Relaxed structures from a DFT study of the reaction Si-H* + Sn(NMe2)4 → Si-Sn(NMe2)3* + HNMe2 (ligand exchange on a hydrogen-ended surface) on Si0.5Ge0.5(100)-(2×1), with one H on each dimer atom

They can include metastable forms and reference structures, such as a clean host or a free molecule. Learned potentials proposed many of the starting structures, and made any amorphous part.

A slab (C8Ge28H48N4Si28Sn), relaxed in r2SCAN+rVV10 with the first 32 atoms held:
117
Lattice="11.0667 0 0 0 11.0667 0 0 0 30" pbc="T T F"
H 3.598 0.842 6.015
H 9.121 0.841 6.005
H 4.704 1.916 6.021
H 10.257 1.954 6.036
H 0.807 3.582 6.037
H 6.372 3.599 6.016
H 1.93 4.685 6.029
H 7.483 4.721 6.046
H 9.133 6.326 6.044
H 3.584 6.371 6
H 4.724 7.489 6.036
H 10.237 7.505 6.044
H 0.831 9.102 6.049
H 6.342 9.119 6.042
H 1.928 10.234 6.016
H 7.467 10.225 6.018
Ge 2.767 0 6.959
Ge 8.3 0 6.959
Si 0 2.767 6.959
Ge 5.533 2.767 6.959
Ge 2.767 5.533 6.959
Si 8.3 5.533 6.959
Si 0 8.3 6.959
Si 5.533 8.3 6.959
Si 1.383 1.383 8.343
Ge 6.917 1.383 8.343
Si 4.15 4.15 8.343
Ge 9.683 4.15 8.343
Si 1.383 6.917 8.343
Si 6.917 6.917 8.343
Ge 4.15 9.683 8.343
Ge 9.683 9.683 8.343
Si 2.725 2.808 9.674
Si 0.049 5.513 9.703
Ge 5.532 5.533 9.722
Ge 2.755 8.277 9.74
Si 8.259 8.302 9.688
Si 5.55 11.044 9.713
Ge 11.064 0.045 9.76
Ge 8.332 2.744 9.786
Ge 4.119 1.382 10.98
Ge 9.665 6.9 10.989
Si 1.369 4.132 11.135
Si 6.933 4.164 11.062
Si 1.397 9.699 11.053
Si 9.715 1.402 11.227
Ge 4.16 6.917 11.224
Ge 6.904 9.662 11.17
Si 2.767 11.058 12.348
Ge 5.537 2.768 12.361
Si 8.274 5.55 12.362
Ge 11.061 8.319 12.363
Si 0.037 2.771 12.576
Ge 2.727 5.492 12.625
Si 5.534 8.301 12.644
Ge 8.339 11.059 12.627
Si 1.46 1.292 13.812
Ge 9.633 4.244 13.847
Si 4.08 9.778 13.83
Ge 6.831 1.431 13.932
Ge 4.227 4.065 13.942
Si 6.98 6.836 13.861
Ge 1.285 6.987 13.949
Si 9.782 9.612 13.894
Si 4.995 0.451 15.109
Ge 3.258 2.171 15.14
Si 6.066 5.05 15.112
Si 10.504 6.06 15.142
Ge 8.793 7.803 15.114
Ge 2.26 8.899 15.121
Si 0.5 10.605 15.059
Ge 7.788 3.315 15.152
H 2.313 5.223 16.399
H 5.343 0.023 16.497
H 5.701 5.396 16.516
H 10.809 5.66 16.547
H 8.397 8.214 16.539
H 0.155 11.017 16.453
H 2.836 2.511 16.574
H 8.214 2.983 16.592
H 2.665 8.611 16.575
H 3.669 6.245 16.891
H 5.802 7.689 17.149
C 2.795 5.709 17.264
H 7.694 5.928 17.505
H 2.075 6.451 17.649
H 4.905 2.541 17.873
H 1.433 3.562 18.006
N 3.172 4.713 18.238
H 6.608 2.207 18.262
C 5.712 7.66 18.25
H 4.683 7.926 18.504
C 7.443 5.996 18.578
H 6.366 8.452 18.643
C 5.587 2.256 18.677
C 2.012 4.047 18.804
N 6.07 6.376 18.805
H 5.32 1.238 18.995
H 7.652 5.02 19.024
H 8.134 6.728 19.022
H 1.326 4.736 19.325
H 2.32 3.269 19.506
Sn 4.737 5.031 19.511
N 5.476 3.181 19.782
H 7.431 2.875 20.569
C 6.373 2.884 20.877
H 5.036 7.559 21.14
H 6.151 1.893 21.296
N 4.309 5.615 21.411
H 3.303 7.5 21.542
H 6.255 3.62 21.675
C 4.283 7.028 21.725
H 3.406 3.791 21.913
H 2.3 5.179 22.009
C 3.34 4.851 22.169
H 4.52 7.18 22.787
H 3.547 4.946 23.244

A slab (C8Ge28H48N4Si28Sn), relaxed in r2SCAN+rVV10 with the first 32 atoms held:
117
Lattice="11.0667 0 0 0 11.0667 0 0 0 30" pbc="T T F"
H 3.598 0.842 6.015
H 9.121 0.841 6.005
H 4.704 1.916 6.021
H 10.257 1.954 6.036
H 0.807 3.582 6.037
H 6.372 3.599 6.016
H 1.93 4.685 6.029
H 7.483 4.721 6.046
H 9.133 6.326 6.044
H 3.584 6.371 6
H 4.724 7.489 6.036
H 10.237 7.505 6.044
H 0.831 9.102 6.049
H 6.342 9.119 6.042
H 1.928 10.234 6.016
H 7.467 10.225 6.018
Ge 2.767 0 6.959
Ge 8.3 0 6.959
Si 0 2.767 6.959
Ge 5.533 2.767 6.959
Ge 2.767 5.533 6.959
Si 8.3 5.533 6.959
Si 0 8.3 6.959
Si 5.533 8.3 6.959
Si 1.383 1.383 8.343
Ge 6.917 1.383 8.343
Si 4.15 4.15 8.343
Ge 9.683 4.15 8.343
Si 1.383 6.917 8.343
Si 6.917 6.917 8.343
Ge 4.15 9.683 8.343
Ge 9.683 9.683 8.343
Si 2.727 2.807 9.675
Si 0.051 5.512 9.704
Ge 5.531 5.533 9.722
Ge 2.757 8.275 9.739
Si 8.258 8.303 9.687
Si 5.55 11.046 9.715
Ge 11.065 0.045 9.759
Ge 8.33 2.744 9.786
Ge 4.12 1.384 10.986
Ge 9.664 6.901 10.984
Si 1.4 9.699 11.049
Si 1.373 4.13 11.137
Si 6.929 4.164 11.062
Si 9.716 1.403 11.224
Ge 4.159 6.916 11.226
Ge 6.903 9.661 11.17
Ge 5.534 2.773 12.371
Si 8.271 5.552 12.355
Ge 11.062 8.32 12.354
Si 2.77 11.053 12.351
Si 0.04 2.767 12.574
Ge 2.731 5.489 12.631
Si 5.533 8.299 12.646
Ge 8.341 11.061 12.623
Si 1.462 1.287 13.813
Ge 9.632 4.244 13.832
Si 4.079 9.772 13.837
Ge 6.833 1.43 13.932
Si 6.98 6.834 13.859
Ge 1.281 6.986 13.94
Si 9.787 9.615 13.885
Ge 4.229 4.068 13.964
Si 5 0.446 15.112
Ge 3.26 2.16 15.147
Ge 7.798 3.313 15.147
Si 6.076 5.056 15.132
Si 10.495 6.062 15.127
Ge 8.796 7.808 15.098
Ge 2.258 8.887 15.125
Si 0.503 10.598 15.061
H 5.347 0.024 16.503
H 5.734 5.43 16.536
H 10.772 5.665 16.536
H 8.416 8.224 16.524
H 0.15 11.012 16.453
H 2.811 2.463 16.581
H 8.262 2.966 16.569
H 2.658 8.566 16.575
H 2.155 6.111 16.679
H 5.928 7.7 16.896
H 3.309 4.797 16.978
C 2.479 5.357 17.414
H 1.638 4.656 17.545
H 7.795 6.065 17.843
C 5.725 7.932 17.955
H 4.661 8.164 18.042
H 6.294 8.839 18.2
H 6.359 2.152 18.253
H 7.038 3.762 18.489
H 4 1.757 18.691
N 2.879 5.97 18.653
H 1.472 7.543 18.711
N 4.973 3.608 18.835
C 7.484 6.505 18.808
C 6.311 3.051 18.883
N 6.085 6.86 18.859
H 8.105 7.398 18.962
C 3.987 2.657 19.321
H 2.983 3.085 19.264
C 1.829 6.699 19.322
Sn 4.666 5.544 19.453
H 0.955 6.057 19.525
H 7.735 5.792 19.598
H 6.631 2.751 19.896
H 2.186 7.094 20.274
H 4.165 2.33 20.359
N 4.45 5.905 21.443
H 2.751 4.682 21.605
H 6.194 7.049 21.586
C 3.597 5.02 22.209
C 5.576 6.398 22.207
H 4.119 4.128 22.59
H 6.214 5.595 22.613
H 3.189 5.551 23.079
H 5.22 6.988 23.062

A slab (C8Ge28H48N4Si28Sn), relaxed in r2SCAN+rVV10 with the first 32 atoms held:
117
Lattice="11.0667 0 0 0 11.0667 0 0 0 30" pbc="T T F"
H 3.598 0.842 6.015
H 9.121 0.841 6.005
H 4.704 1.916 6.021
H 10.257 1.954 6.036
H 0.807 3.582 6.037
H 6.372 3.599 6.016
H 1.93 4.685 6.029
H 7.483 4.721 6.046
H 9.133 6.326 6.044
H 3.584 6.371 6
H 4.724 7.489 6.036
H 10.237 7.505 6.044
H 0.831 9.102 6.049
H 6.342 9.119 6.042
H 1.928 10.234 6.016
H 7.467 10.225 6.018
Ge 2.767 0 6.959
Ge 8.3 0 6.959
Si 0 2.767 6.959
Ge 5.533 2.767 6.959
Ge 2.767 5.533 6.959
Si 8.3 5.533 6.959
Si 0 8.3 6.959
Si 5.533 8.3 6.959
Si 1.383 1.383 8.343
Ge 6.917 1.383 8.343
Si 4.15 4.15 8.343
Ge 9.683 4.15 8.343
Si 1.383 6.917 8.343
Si 6.917 6.917 8.343
Ge 4.15 9.683 8.343
Ge 9.683 9.683 8.343
Si 2.724 2.807 9.674
Si 0.051 5.512 9.705
Ge 5.532 5.534 9.719
Ge 2.753 8.278 9.741
Si 8.26 8.301 9.688
Si 5.55 11.046 9.716
Ge 11.064 0.047 9.758
Ge 8.333 2.741 9.787
Ge 4.117 1.385 10.984
Ge 9.665 6.9 10.99
Si 1.368 4.126 11.138
Si 6.931 4.163 11.056
Si 1.396 9.705 11.052
Si 9.718 1.399 11.228
Ge 4.161 6.917 11.22
Ge 6.909 9.664 11.169
Ge 5.534 2.777 12.362
Si 8.275 5.541 12.356
Ge 11.056 8.33 12.361
Si 2.768 11.058 12.354
Si 0.038 2.762 12.584
Ge 2.731 5.49 12.619
Si 5.538 8.301 12.638
Ge 8.346 11.058 12.632
Si 1.461 1.284 13.829
Ge 9.631 4.238 13.848
Si 6.987 6.834 13.845
Si 4.083 9.772 13.827
Ge 6.831 1.436 13.921
Ge 1.284 6.987 13.924
Si 9.785 9.611 13.914
Ge 4.228 4.074 13.954
Si 5.003 0.448 15.1
Ge 3.27 2.167 15.145
Si 6.07 5.071 15.122
Si 10.518 6.054 15.123
Ge 8.797 7.784 15.112
Ge 2.275 8.871 15.121
Si 0.515 10.587 15.08
Ge 7.781 3.313 15.157
H 5.356 0.033 16.49
H 5.722 5.484 16.515
H 10.84 5.679 16.532
H 8.37 8.153 16.543
H 0.171 11.006 16.473
H 2.865 2.486 16.591
H 8.19 2.941 16.591
H 2.705 8.53 16.557
H 2.098 5.184 16.866
H 0.291 3.38 16.954
H 0.423 7.654 17.724
H 8.937 5.123 17.842
C 2.049 5.189 17.968
C 0.342 3.482 18.052
H 2.822 4.49 18.325
H 2.313 6.193 18.308
H 1.06 2.727 18.409
N 0.724 4.827 18.42
H 10.284 8.756 18.419
H 0.935 9.188 18.438
H 10.424 3.235 18.455
H 7.862 6.347 18.547
C 0.234 8.348 18.546
H 7.44 4.629 18.641
C 8.28 5.336 18.688
N 0.434 7.695 19.826
N 8.992 5.182 19.943
Sn 10.944 5.748 20.015
C 0.145 8.585 20.936
H 10.199 9.017 20.887
H 0.855 9.423 20.94
H 7.708 6.515 21.013
C 8.153 5.509 21.082
H 7.324 4.792 21.155
H 2.589 4.871 21.908
N 0.481 5.235 21.89
H 2.101 6.576 21.859
H 0.24 8.059 21.888
H 0.838 3.127 21.994
H 10.202 3.623 22.014
H 8.724 5.458 22.011
C 0.137 3.901 22.349
C 1.837 5.596 22.262
H 0.147 3.868 23.446
H 1.925 5.647 23.355

A slab (C8Ge28H48N4Si28Sn), relaxed in r2SCAN+rVV10 with the first 32 atoms held:
117
Lattice="11.0667 0 0 0 11.0667 0 0 0 30" pbc="T T F"
H 3.598 0.842 6.015
H 9.121 0.841 6.006
H 4.704 1.916 6.021
H 10.257 1.954 6.036
H 0.807 3.582 6.037
H 6.372 3.599 6.017
H 1.93 4.685 6.029
H 7.483 4.721 6.046
H 9.133 6.326 6.044
H 3.584 6.371 6
H 4.724 7.488 6.036
H 10.237 7.505 6.044
H 0.831 9.102 6.049
H 6.342 9.119 6.042
H 1.928 10.234 6.017
H 7.467 10.225 6.018
Ge 2.767 0 6.959
Ge 8.3 0 6.959
Si 0 2.767 6.959
Ge 5.533 2.767 6.959
Ge 2.767 5.533 6.959
Si 8.3 5.533 6.959
Si 0 8.3 6.959
Si 5.533 8.3 6.959
Si 1.383 1.383 8.343
Ge 6.917 1.383 8.343
Si 4.15 4.15 8.343
Ge 9.683 4.15 8.343
Si 1.383 6.917 8.343
Si 6.917 6.917 8.343
Ge 4.15 9.683 8.343
Ge 9.683 9.683 8.343
Si 2.724 2.806 9.675
Si 0.05 5.512 9.704
Ge 5.536 5.532 9.719
Ge 2.752 8.28 9.742
Si 8.259 8.302 9.689
Si 5.55 11.046 9.715
Ge 11.062 0.048 9.759
Ge 8.335 2.738 9.786
Ge 4.117 1.383 10.985
Ge 9.665 6.899 10.988
Si 1.365 4.124 11.136
Si 6.937 4.161 11.056
Si 1.392 9.706 11.053
Si 9.716 1.399 11.233
Ge 4.164 6.919 11.215
Ge 6.91 9.668 11.171
Ge 5.541 2.773 12.359
Si 8.282 5.538 12.358
Ge 11.048 8.332 12.359
Si 2.763 11.06 12.355
Si 0.036 2.761 12.589
Ge 2.731 5.491 12.606
Si 5.538 8.303 12.634
Ge 8.344 11.059 12.642
Si 1.457 1.284 13.834
Si 6.988 6.835 13.837
Si 4.08 9.771 13.823
Ge 6.829 1.436 13.935
Ge 4.229 4.077 13.935
Ge 9.634 4.236 13.862
Ge 1.29 6.989 13.909
Si 9.784 9.611 13.922
Si 4.987 0.451 15.095
Ge 3.272 2.178 15.133
Si 6.06 5.079 15.11
Si 10.531 6.064 15.119
Ge 8.799 7.774 15.109
Ge 2.272 8.869 15.114
Si 0.518 10.582 15.084
Ge 7.769 3.327 15.163
H 5.29 0.032 16.492
H 5.712 5.491 16.503
H 10.878 5.725 16.527
H 0.181 10.978 16.485
H 7.878 0.503 16.636
H 2.908 2.517 16.584
H 8.168 2.981 16.61
H 8.379 8.087 16.551
H 2.682 8.516 16.555
H 10.592 3.218 16.688
H 0.676 2.033 17.327
H 9.07 10.42 17.265
H 7.34 10.084 17.431
C 0.204 2.995 17.53
H 0.99 3.765 17.518
C 8.1 10.877 17.466
H 0.246 9.007 18.136
H 2.089 10.852 18.193
H 6.563 1.86 18.262
H 9.186 4.502 18.32
N 8.091 0.455 18.759
N 10.602 2.981 18.811
C 6.835 1.123 19.036
C 10.927 9.506 19.04
N 0.147 10.923 19.009
C 1.561 0.148 19.09
H 6.017 0.389 19.081
C 9.918 4.227 19.097
H 9.851 9.325 19.087
H 1.735 1.223 19.166
H 10.644 5.05 19.161
Sn 9.814 1.239 19.488
H 0.324 9.009 19.906
H 6.877 1.641 19.997
H 2.034 10.734 19.96
H 9.391 4.166 20.052
N 9.346 1.662 21.421
H 7.945 0.101 21.553
H 10.888 3.078 21.616
C 8.658 0.635 22.182
C 10.348 2.345 22.219
H 9.345 10.959 22.622
H 0.022 1.658 22.66
H 8.102 1.091 23.012
H 9.868 2.88 23.049

A slab (C6Ge28H41N3Si28Sn), relaxed in r2SCAN+rVV10 with the first 32 atoms held:
107
Lattice="11.0667 0 0 0 11.0667 0 0 0 30" pbc="T T F"
H 3.598 0.842 6.015
H 9.121 0.841 6.005
H 4.704 1.916 6.021
H 10.257 1.954 6.036
H 0.807 3.582 6.037
H 6.372 3.599 6.017
H 1.93 4.685 6.029
H 7.483 4.721 6.046
H 9.133 6.326 6.044
H 3.584 6.371 6
H 4.724 7.489 6.036
H 10.237 7.505 6.044
H 0.831 9.102 6.049
H 6.342 9.119 6.042
H 1.928 10.234 6.017
H 7.467 10.225 6.018
Ge 2.767 0 6.959
Ge 8.3 0 6.959
Si 0 2.767 6.959
Ge 5.533 2.767 6.959
Ge 2.767 5.533 6.959
Si 8.3 5.533 6.959
Si 0 8.3 6.959
Si 5.533 8.3 6.959
Si 1.383 1.383 8.343
Ge 6.917 1.383 8.343
Si 4.15 4.15 8.343
Ge 9.683 4.15 8.343
Si 1.383 6.917 8.343
Si 6.917 6.917 8.343
Ge 4.15 9.683 8.343
Ge 9.683 9.683 8.343
Si 2.724 2.807 9.674
Si 0.05 5.513 9.703
Ge 5.532 5.535 9.721
Ge 2.754 8.278 9.742
Si 8.258 8.303 9.688
Si 5.55 11.044 9.714
Ge 11.066 0.045 9.76
Ge 8.332 2.742 9.787
Ge 4.114 1.378 10.981
Ge 9.665 6.902 10.987
Si 1.368 4.128 11.134
Si 6.933 4.167 11.058
Si 1.396 9.701 11.057
Si 9.715 1.397 11.228
Ge 4.164 6.922 11.224
Ge 6.906 9.664 11.171
Ge 5.535 2.77 12.353
Si 8.277 5.548 12.357
Ge 11.053 8.324 12.363
Si 2.769 11.055 12.359
Si 0.038 2.763 12.576
Ge 2.727 5.496 12.614
Si 5.537 8.307 12.649
Ge 8.342 11.055 12.633
Si 1.459 1.289 13.822
Ge 9.635 4.24 13.84
Si 4.081 9.777 13.848
Ge 6.825 1.434 13.919
Ge 4.222 4.067 13.932
Si 6.994 6.844 13.853
Ge 1.285 6.986 13.931
Si 9.781 9.606 13.914
Si 4.991 0.47 15.107
Ge 3.256 2.18 15.148
Ge 7.774 3.324 15.134
Si 6.052 5.08 15.112
Si 10.52 6.048 15.129
Ge 8.807 7.782 15.13
Ge 2.259 8.879 15.126
Si 0.506 10.596 15.071
H 2.841 5.331 16.298
H 5.758 8.302 16.386
H 5.345 0.093 16.505
H 10.834 5.648 16.531
H 0.164 11.006 16.466
H 2.853 2.508 16.59
H 8.189 2.975 16.572
H 8.412 8.12 16.572
H 2.648 8.54 16.574
C 2.578 5.304 17.361
H 1.76 4.578 17.475
C 5.775 8.538 17.456
Sn 5.597 5.515 17.621
H 2.169 6.294 17.626
H 6.495 9.358 17.596
H 4.78 8.934 17.722
N 3.713 4.916 18.165
N 6.162 7.386 18.235
H 6.99 2.345 18.473
H 8.75 4.109 18.509
H 5.325 2.804 18.887
N 6.68 4.405 18.935
H 8.277 5.764 18.945
C 6.376 3.001 19.112
C 8.079 4.709 19.146
C 3.396 4.929 19.582
C 6.125 7.664 19.659
H 2.62 4.182 19.801
H 3.014 5.904 19.925
H 6.862 8.439 19.911
H 5.141 8.028 19.999
H 6.561 2.7 20.153
H 8.36 4.507 20.19
H 4.279 4.682 20.174
H 6.371 6.767 20.23

A slab (C6Ge28H41N3Si28Sn), relaxed in r2SCAN+rVV10 with the first 32 atoms held:
107
Lattice="11.0667 0 0 0 11.0667 0 0 0 30" pbc="T T F"
H 3.598 0.842 6.015
H 9.121 0.841 6.005
H 4.704 1.916 6.021
H 10.257 1.954 6.036
H 0.807 3.582 6.037
H 6.372 3.599 6.017
H 1.93 4.685 6.029
H 7.483 4.721 6.046
H 9.133 6.326 6.044
H 3.584 6.371 6
H 4.724 7.489 6.036
H 10.237 7.505 6.044
H 0.831 9.102 6.049
H 6.342 9.119 6.042
H 1.928 10.234 6.017
H 7.467 10.225 6.018
Ge 2.767 0 6.959
Ge 8.3 0 6.959
Si 0 2.767 6.959
Ge 5.533 2.767 6.959
Ge 2.767 5.533 6.959
Si 8.3 5.533 6.959
Si 0 8.3 6.959
Si 5.533 8.3 6.959
Si 1.383 1.383 8.343
Ge 6.917 1.383 8.343
Si 4.15 4.15 8.343
Ge 9.683 4.15 8.343
Si 1.383 6.917 8.343
Si 6.917 6.917 8.343
Ge 4.15 9.683 8.343
Ge 9.683 9.683 8.343
Si 2.724 2.807 9.675
Si 0.052 5.511 9.703
Ge 5.534 5.533 9.721
Ge 2.754 8.278 9.741
Si 8.258 8.302 9.688
Si 5.548 11.048 9.715
Ge 11.064 0.047 9.759
Ge 8.333 2.74 9.786
Ge 4.116 1.384 10.987
Ge 9.666 6.898 10.984
Si 1.367 4.127 11.138
Si 6.933 4.16 11.059
Si 1.398 9.706 11.053
Si 9.716 1.399 11.23
Ge 4.162 6.919 11.221
Ge 6.905 9.666 11.168
Ge 5.535 2.774 12.365
Si 8.281 5.541 12.354
Ge 11.053 8.329 12.353
Si 2.768 11.058 12.359
Si 0.039 2.761 12.585
Ge 2.731 5.49 12.617
Si 5.536 8.306 12.639
Ge 8.339 11.059 12.634
Si 1.459 1.286 13.831
Si 6.989 6.835 13.833
Si 4.079 9.772 13.838
Ge 6.828 1.436 13.933
Ge 9.625 4.229 13.853
Ge 1.287 6.994 13.917
Si 9.784 9.609 13.903
Ge 4.228 4.076 13.951
Si 4.998 0.45 15.11
Ge 3.265 2.174 15.147
Si 6.072 5.076 15.107
Si 10.536 6.039 15.136
Ge 8.802 7.777 15.101
Ge 2.264 8.877 15.129
Si 0.51 10.583 15.07
Ge 7.769 3.321 15.166
H 2.667 5.707 16.283
H 10.807 2.799 16.415
H 5.348 0.033 16.501
H 5.759 5.489 16.505
H 8.366 8.152 16.525
H 0.164 10.968 16.469
H 2.849 2.514 16.586
H 8.155 3.013 16.618
H 2.637 8.55 16.581
C 2.948 5.767 17.34
H 3.768 6.495 17.418
C 10.815 2.575 17.487
H 3.363 4.785 17.628
Sn 10.998 5.598 17.641
H 10.108 1.748 17.651
H 0.752 2.194 17.739
N 1.828 6.178 18.152
N 10.427 3.73 18.264
H 9.63 8.772 18.417
H 7.872 7.028 18.535
H 0.232 8.329 18.833
H 8.337 5.385 19.022
N 9.944 6.732 18.961
C 10.25 8.143 19.076
C 8.542 6.445 19.188
C 2.172 6.225 19.561
C 10.498 3.463 19.689
H 2.947 6.985 19.734
H 2.567 5.267 19.936
H 9.78 2.677 19.96
H 0.428 3.117 20.01
H 10.077 8.487 20.105
H 1.299 6.49 20.159
H 8.269 6.684 20.225
H 10.249 4.359 20.26

A slab (C6Ge28H41N3Si28Sn), relaxed in r2SCAN+rVV10 with the first 32 atoms held:
107
Lattice="11.0667 0 0 0 11.0667 0 0 0 30" pbc="T T F"
H 3.598 0.842 6.015
H 9.121 0.841 6.005
H 4.704 1.916 6.021
H 10.257 1.954 6.036
H 0.807 3.582 6.037
H 6.372 3.599 6.017
H 1.93 4.685 6.029
H 7.483 4.721 6.046
H 9.133 6.326 6.044
H 3.584 6.371 6
H 4.724 7.489 6.036
H 10.237 7.505 6.044
H 0.831 9.102 6.049
H 6.342 9.119 6.042
H 1.928 10.234 6.017
H 7.467 10.225 6.018
Ge 2.767 0 6.959
Ge 8.3 0 6.959
Si 0 2.767 6.959
Ge 5.533 2.767 6.959
Ge 2.767 5.533 6.959
Si 8.3 5.533 6.959
Si 0 8.3 6.959
Si 5.533 8.3 6.959
Si 1.383 1.383 8.343
Ge 6.917 1.383 8.343
Si 4.15 4.15 8.343
Ge 9.683 4.15 8.343
Si 1.383 6.917 8.343
Si 6.917 6.917 8.343
Ge 4.15 9.683 8.343
Ge 9.683 9.683 8.343
Si 2.723 2.807 9.674
Si 0.05 5.508 9.702
Ge 5.534 5.533 9.722
Ge 2.755 8.28 9.741
Si 8.258 8.302 9.686
Si 5.548 11.047 9.714
Ge 11.064 0.048 9.761
Ge 8.335 2.743 9.787
Ge 4.116 1.385 10.983
Ge 9.662 6.894 10.982
Si 1.364 4.122 11.137
Si 6.937 4.165 11.062
Si 1.399 9.706 11.055
Si 9.718 1.405 11.233
Ge 4.161 6.919 11.222
Ge 6.906 9.666 11.165
Ge 11.057 8.315 12.345
Si 2.765 0 12.36
Ge 5.54 2.771 12.358
Si 8.278 5.548 12.366
Si 0.039 2.764 12.599
Ge 2.728 5.484 12.611
Si 5.54 8.306 12.639
Ge 8.341 11.061 12.627
Si 4.084 9.778 13.825
Si 1.463 1.288 13.851
Ge 6.829 1.433 13.931
Ge 4.225 4.067 13.934
Ge 9.625 4.242 13.868
Si 6.986 6.842 13.855
Ge 1.281 6.975 13.918
Si 9.787 9.604 13.88
Si 4.996 0.452 15.11
Si 6.047 5.076 15.11
Ge 8.802 7.805 15.112
Ge 2.27 8.865 15.096
Si 0.508 10.564 15.058
Ge 3.275 2.183 15.162
Ge 7.762 3.324 15.164
Si 10.525 6.056 15.166
H 11.009 2.822 16.305
H 5.353 0.031 16.497
H 5.681 5.478 16.501
H 8.394 8.218 16.533
H 2.686 8.545 16.536
H 0.13 10.901 16.46
H 2.895 2.576 16.595
H 8.165 2.986 16.609
H 8.111 5.844 17.291
H 0.863 1.738 17.351
C 0.178 2.595 17.35
Sn 0.044 5.602 17.656
H 10.314 2.261 17.841
H 3.441 7.003 17.806
N 0.806 3.724 17.997
H 2.994 5.304 18.063
C 8.173 5.809 18.382
C 2.888 6.314 18.465
H 1.741 8.773 18.484
N 1.492 6.662 18.595
H 7.828 4.809 18.697
N 9.511 6.121 18.826
H 7.451 6.541 18.771
C 1.265 7.995 19.102
H 0.196 8.207 19.149
H 1.9 2.612 19.4
C 1.148 3.412 19.374
H 3.386 6.341 19.446
H 1.568 4.287 19.873
H 0.283 3.065 19.963
H 1.676 8.096 20.117
C 9.65 6.004 20.265
H 9.369 5.007 20.642
H 10.679 6.204 20.568
H 9.003 6.736 20.769

A slab (C6Ge28H41N3Si28Sn), relaxed in r2SCAN+rVV10 with the first 32 atoms held:
107
Lattice="11.0667 0 0 0 11.0667 0 0 0 30" pbc="T T F"
H 3.598 0.842 6.015
H 9.121 0.841 6.006
H 4.704 1.916 6.021
H 10.257 1.954 6.036
H 0.807 3.582 6.037
H 6.372 3.599 6.017
H 1.93 4.685 6.029
H 7.483 4.721 6.046
H 9.133 6.326 6.044
H 3.584 6.371 6
H 4.724 7.488 6.036
H 10.237 7.505 6.044
H 0.831 9.102 6.049
H 6.342 9.119 6.042
H 1.928 10.234 6.017
H 7.467 10.225 6.018
Ge 2.767 0 6.959
Ge 8.3 0 6.959
Si 0 2.767 6.959
Ge 5.533 2.767 6.959
Ge 2.767 5.533 6.959
Si 8.3 5.533 6.959
Si 0 8.3 6.959
Si 5.533 8.3 6.959
Si 1.383 1.383 8.343
Ge 6.917 1.383 8.343
Si 4.15 4.15 8.343
Ge 9.683 4.15 8.343
Si 1.383 6.917 8.343
Si 6.917 6.917 8.343
Ge 4.15 9.683 8.343
Ge 9.683 9.683 8.343
Si 2.724 2.807 9.674
Si 0.051 5.511 9.703
Ge 5.535 5.532 9.72
Ge 2.753 8.28 9.742
Si 8.258 8.303 9.688
Si 5.55 11.047 9.715
Ge 11.063 0.047 9.76
Ge 8.334 2.74 9.787
Ge 4.118 1.386 10.984
Ge 9.662 6.896 10.983
Si 1.367 4.125 11.136
Si 6.936 4.162 11.059
Si 1.393 9.705 11.055
Si 9.717 1.399 11.233
Ge 4.164 6.919 11.218
Ge 6.908 9.667 11.17
Ge 5.537 2.775 12.363
Si 8.28 5.542 12.358
Ge 11.049 8.325 12.355
Si 2.765 11.061 12.354
Si 0.036 2.765 12.587
Ge 2.732 5.49 12.609
Si 5.54 8.304 12.636
Ge 8.341 11.061 12.64
Si 1.465 1.293 13.83
Si 6.991 6.84 13.843
Si 4.085 9.779 13.823
Ge 6.828 1.439 13.935
Ge 4.226 4.075 13.944
Ge 9.631 4.239 13.859
Ge 1.283 6.984 13.911
Si 9.779 9.603 13.91
Si 4.99 0.456 15.103
Si 6.061 5.082 15.109
Si 10.525 6.061 15.127
Ge 8.798 7.78 15.124
Ge 2.266 8.875 15.097
Si 0.502 10.597 15.074
Ge 3.269 2.179 15.152
Ge 7.77 3.329 15.159
H 0.221 2.762 16.322
H 8.371 10.898 16.29
H 5.315 0.038 16.497
H 5.717 5.493 16.503
H 10.866 5.696 16.531
H 2.674 8.526 16.536
H 2.871 2.485 16.6
H 8.169 2.991 16.605
H 8.398 8.122 16.563
C 0.249 3.01 17.39
C 8.115 10.853 17.355
H 0.974 3.827 17.516
H 7.299 10.124 17.462
H 7.706 0.771 17.638
Sn 0.069 11.052 17.587
H 10.325 3.413 17.66
N 9.255 10.456 18.145
N 0.634 1.864 18.179
H 1.481 7.9 18.428
H 3.227 9.671 18.466
H 2.75 0.256 18.912
H 10.882 8.345 18.859
N 1.159 9.956 18.908
C 0.866 8.547 19.077
C 2.559 10.265 19.11
C 0.61 2.157 19.6
C 8.946 10.445 19.563
H 1.353 2.93 19.838
H 8.176 9.691 19.775
H 8.56 0.347 19.923
H 10.697 2.53 19.942
H 1.061 8.24 20.114
H 9.833 10.195 20.147
H 0.854 1.264 20.179
H 2.847 10.059 20.15
